formula  space group  method  zz component of the Y electric-field-gradient tensor in its principal axis system [×10²¹ V/m²]  Y-site field-gradient asymmetry parameter  zz component of the Zn electric-field-gradient tensor in its principal axis system [×10²¹ V/m²]  Zn-site field-gradient asymmetry parameter  Zn quadrupolar coupling constant C_Q (absolute value) [MHz]  highest Zn NQR frequency [MHz]
Y2Zn2Al  Immm  r2SCAN meta-GGA  2.86  0.48  2.44  0.86  7.21  1.95